{"compound": "In2O2IBr", "space_group": "Pmm2, #25", "method": "r2SCAN+rVV10 with independent particles and r2SCAN+rVV10's gap, where absorption reaches 1 per μm", "remark": "by direct transitions alone, 0.66 eV above the indirect gap", "photon energy at which the absorption coefficient reaches 1 μm⁻¹ [eV]": 2.10}